DFT results

We ran PBEsol on Ta2Nb4C3 in P-3m1 and found that its bulk elastic modulus is 245 GPa.
When TaNb4N5 in #38 is calculated with r²SCAN+SOC, the ΔEf is -1.34 eV atom⁻¹.
When zinc-blende CuO (-2.4% uniaxial strain along [110]) is calculated with HSE06 (remark: doubtful: the cells may differ in a second way, such as a distortion that only some of them made, so their differences needn't come from the stated change), the wavenumber of the lowest-lying optical phonon at the Brillouin zone centre (negative if imaginary) is 204.4 cm⁻¹.
We ran optPBE-vdW on W2V2CN3 in #65 and found that its density of electronic states g(E) within roughly 0.2 eV on either side of the Fermi level is 0.763 states/eV per atom.
When FeRu3Al4 in P4/mmm is calculated with SevenNet-0 (machine-learned potential), the bulk elastic modulus is 158 GPa.
We ran BEEF-vdW on Nb2PtAl3 in Cmmm (+2% biaxial strain in the (001) plane) and found that its volume per atom is 16.5 Å³/atom.
We ran PBEsol on Au3CuAg2 in #12 (+3% uniaxial strain along [010]) and found that its density of electronic states g(E) within roughly 0.2 eV on either side of the Fermi level is 0.265 states/eV per atom, its strain energy per atom is 2.136 meV/atom and its uniaxial normal stress (compression negative) is 1.377 GPa.
When Sr2Ta2O7 in #63 (+2.25% shear strain between [100] and [001]) is calculated with r2SCAN, the average high-frequency dielectric constant is 4.125 and the directionally averaged long-wavelength refractive index is 2.031.
We ran BEEF-vdW on HfTaSe2Te2 in #10 (remark: without LO-TO splitting) and found that its highest phonon wavenumber at q = 0 (without LO–TO splitting) is 215 cm⁻¹.
We ran r2SCAN on TiCoGe in P-62m (-3.6% uniaxial strain along [11-20], other dimensions held) and found that its density of electronic states g(E) within roughly 0.2 eV on either side of the Fermi level is 0.595 states/eV per atom, its spin polarization P close to the Fermi level is 19.86 %, its largest local spin magnetic moment μ_spin is 0.591 μB, its strain energy per atom is 16.33 meV/atom and its uniaxial normal stress (compression negative) is -11.23 GPa.
When GaAlNAs in #115 is calculated with PET-OMat-S (machine-learned potential), the ΔEf is -0.36 eV atom⁻¹.
When Ta4GaAlC2 in #187 is calculated with PBEsol, the ΔEf is -0.59 eV atom⁻¹.
When BaPbTi3O8 in #8 is calculated with PBEsol, the ΔEf is -2.85 eV atom⁻¹.
We ran PBEsol on TiAuZn4 in #191 and found that its stiffness matrix element C33 is 211.5 GPa, its stiffness matrix element C44 is 32.98 GPa, its Drude plasma energy ħω_p averaged over directions is 4.831 eV, its basal-plane Drude plasma energy ħω_p is 4.250 eV, its Drude plasma energy ħω_p along the c axis is 5.820 eV and its (ρλ)_avg over directions is 11.34 10⁻¹⁶ Ω m².
When Fe2Rh6Al3Ga in #107 is calculated with r2SCAN, the density ρ is 9.146 g cm⁻³, the avg. NN distance rNN is 2.577 Å, the lattice constant a is 4.218 Å, the c-axis lattice parameter is 17.95 Å, the avg. distance from Al to its 8 NNs is 2.580 Å and the avg. distance from Ga to its 8 NNs is 2.583 Å.
We ran OFR2 on SrLa2AlN in P4/mmm and found that its theoretical bandgap energy is 0.00 eV.